{"formula": "Sr2BiSbO6", "sg": "No. 148", "xc": "MACE-MPA-0 (machine-learned potential)", "remark": "without LO-TO splitting", "top optical phonon [cm⁻¹]": 671}
{"formula": "KScS2", "sg": "No. 164", "xc": "PBEsol", "elastic constant C13 [GPa]": 23.82, "elastic constant C33 [GPa]": 110.2, "elastic constant C44 [GPa]": 25.64, "Poisson's ratio (Hill average)": 0.253, "longitudinal speed of sound in a polycrystal [km/s]": 5.858, "transverse speed of sound in a polycrystal [km/s]": 3.370}
{"formula": "Zr2AuCu", "sg": "No. 65", "xc": "PET-OMat-S (machine-learned potential)", "remark": "without LO-TO splitting", "top optical phonon [cm⁻¹]": 211}
{"formula": "As2STeSe", "sg": "No. 10", "xc": "r2SCAN", "remark": "doubtful: it includes the strain energy of another functional's geometry", "energy of formation [eV per atom]": -0.1}